DFT results

With RPBE, we obtain for the (001) surface of Ba8SiO6 in I4/mmm an energy of carbon adsorption with the revised Perdew–Burke–Ernzerhof (RPBE) functional of 2.50 eV.